First-principles data

Q: What does r2SCAN meta-GGA give for one excess Pb atom in hydrogenated a-SiN at 20 at.% H (q = +4 e, Fermi level in mid-gap, arithmetic mean over the global-minimum sites of the cells) (remark: not checked against measurements; the glass is a bond-switching model; the guest binds to a flaw of the glass in some cells)?
A: The E$_{sol}$ vs. bulk Pb is 7.44 eV and the solution energy (atomic Pb reference) is 4.62 eV.

Task: estimate the RPBE on r2SCAN geometries result for Sb$_{\mathrm{Ni}}$ in orthorhombic Ni$_{2}$Si (dinickel silicide) (space group No. 62) (lowest of the nonequivalent sites, elemental-reference or zero-vacancy-energy bounds for the rich limits, equilibrium with other compounds disregarded) (remark: not checked against measurements).
Answer: Sb impurity formation energy in the Ni-rich limit, referenced to bulk Sb 4.04 eV and Sb impurity formation energy in the Si-rich limit, referenced to bulk Sb 3.27 eV

Q: What does RPBE on r2SCAN geometries give for Rh$_{\mathrm{Hf}}$ in hexagonal HfB$_{2}$ (hafnium diboride) (space group No. 191) (chemical potentials bounded by the elemental phases or spontaneous vacancy formation, competing compounds not considered) (remark: not checked against measurements; may not be converged with the cell's size)?
A: The Rh impurity formation energy in the Hf-rich limit, referenced to bulk Rh is 4.47 eV and the Rh impurity formation energy in the B-rich limit, referenced to bulk Rh is 1.54 eV.

Q: What does PBEsol on r2SCAN geometries give for Cd on Si's site in TaSi2 (space group P6222) (remark: not checked against measurements)?
A: The Cd impurity formation energy, referenced to bulk Cd and bulk Si is 2.18 eV.

Task: estimate the r2SCAN meta-GGA result for interstitial I in RuAl (space group Pm-3m) (most stable site, I takes a site of Al and pushes that atom out, I next to 8 Ru and 5 Al, host Al displaced off the lattice sites, I taken from HI with release of H2) (remark: not checked against measurements; the lowest interstitial has a host atom off its site, which may take a high barrier to reach; the small cell strains the interstitial, raising its energy).
Answer: energy of solution ΔE$_{sol}$ (ZPE not included) 8.42 eV and ZPE-corrected solution energy 8.44 eV

Task: estimate the PBE0-D3(BJ) on r2SCAN+rVV10 geometries result for one Ar atom in Na$_{2}$Si$_{2}$O$_{5}$ in the amorphous state (site of lowest insertion energy in one supercell, nearest atom of the unperturbed glass 3.01 Å from its center, tightest contact Ar–Na 3.04 Å) (remark: not checked against measurements; a learned potential made the glass).
Answer: incorporation energy E$_{inc}$ (free-gas reference, negative means bound) -0.24 eV

Q: What does PBEsol on r2SCAN geometries give for Fe on C's site in MoC (space group P-6m2) (rich limits set by the pure elements or spontaneous vacancies, ignoring other compounds) (remark: not checked against measurements)?
A: The Fe impurity formation energy in the Mo-rich limit, referenced to bulk Fe is 3.99 eV and the Fe impurity formation energy in the C-rich limit, referenced to bulk Fe is 4.44 eV.

Q: What does r2SCAN meta-GGA give for Mg on Al's site in Ti2AlN (space group P63/mmc) (remark: not checked against measurements)?
A: The Mg impurity formation energy, referenced to bulk Mg and bulk Al is 1.20 eV.

Task: estimate the RPBE on r2SCAN geometries result for Co$_{\mathrm{Al}}$ in tetragonal NbAl$_{3}$ (niobium trialuminide) (space group No. 139) (lowest of the nonequivalent sites, elemental-reference or zero-vacancy-energy bounds for the rich limits, equilibrium with other compounds disregarded) (remark: not checked against measurements).
Answer: Co impurity formation energy in the Nb-rich limit, referenced to bulk Co 0.46 eV and Co impurity formation energy in the Al-rich limit, referenced to bulk Co 1.02 eV

Task: estimate the r2SCAN+rVV10 on r2SCAN geometries result for a single W impurity in phosphosilicate glass at 1 P : 8 Si (q = +1 e, Fermi level in mid-gap, arithmetic mean over the global-minimum sites of the cells) (remark: not checked against measurements; the glass is a bond-switching model).
Answer: E$_{sol}$ vs. bulk W 3.70 eV and solution energy (atomic W reference) -4.65 eV

Task: estimate the PBEsol on rescaled r2SCAN geometries result for interstitial P in TaN (space group P-6m2) (most stable site, P takes a site of N and pushes that atom out, P next to 1 N and 6 Ta, host N displaced off the lattice sites, P taken from P2 gas) (remark: not checked against measurements; the small cell strains the interstitial, raising its energy).
Answer: energy of solution ΔE$_{sol}$ (ZPE not included) 6.04 eV and impurity solution energy after r2SCAN zero-point correction 6.11 eV

Task: estimate the r2SCAN meta-GGA result for Sc$_{\mathrm{Zr}}$ in orthorhombic ZrSi$_{2}$ (zirconium disilicide) (space group No. 63) (remark: not checked against measurements).
Answer: Sc impurity formation energy, referenced to bulk Sc and bulk Zr 0.13 eV

Q: What does PBEsol on r2SCAN geometries give for a vanadium substitutional on Al in cubic OsAl (space group No. 221) (remark: not checked against measurements)?
A: The V impurity formation energy, referenced to bulk V and bulk Al is -0.35 eV.

Task: estimate the PBEsol on r2SCAN geometries result for Cd$_{\mathrm{Al}}$ in cubic NiAl (nickel monoaluminide) (space group No. 221) (remark: not checked against measurements).
Answer: Cd impurity formation energy, referenced to bulk Cd and bulk Al 1.68 eV

Q: What does PBEsol on r2SCAN geometries give for Sb$_{\mathrm{Si}}$ in orthorhombic RhSi (rhodium silicide) (space group No. 62) (chemical potentials bounded by the elemental phases or spontaneous vacancy formation, competing compounds not considered) (remark: not checked against measurements)?
A: The Sb impurity formation energy in the Rh-rich limit, referenced to bulk Sb is -0.22 eV and the Sb impurity formation energy in the Si-rich limit, referenced to bulk Sb is 1.55 eV.

Task: estimate the r2SCAN meta-GGA result for an extra Ir atom in amorphous SiO2 of ordinary density, built by bond switching (charge -1, Fermi level at mid-gap, mean over cells' lowest sites) (remark: not checked against measurements; the glass is a bond-switching model).
Answer: E$_{sol}$ vs. bulk Ir 5.71 eV and solution energy (atomic Ir reference) -1.40 eV

Q: What does DD-PBE0 on r2SCAN geometries give for a single interstitial W atom in a-HfAl$_{2}$O$_{5}$ (q = +1 e, Fermi level in mid-gap, arithmetic mean over the global-minimum sites of the cells) (remark: not checked against measurements; a learned potential made the glass; the glass settled further in some cells)?
A: The solution energy (atomic W reference) is -3.45 eV.

Task: estimate the rev-vdW-DF2 on r2SCAN+rVV10 geometries result for one NH3 molecule in GeS$_{2}$ in the amorphous state (site of lowest insertion energy in one supercell, nearest atom of the unperturbed glass 2.55 Å from its center, tightest contact N–Ge 2.00 Å) (remark: not checked against measurements; a learned potential made the glass).
Answer: incorporation energy E$_{inc}$ (free-gas reference, negative means bound) -1.73 eV

Task: estimate the PBEsol on r2SCAN geometries result for Cr$_{\mathrm{i}}$ in hexagonal Zr (zirconium) (space group No. 194) (remark: not checked against measurements).
Answer: E$_{sol}$(Cr) vs. bulk Cr 2.03 eV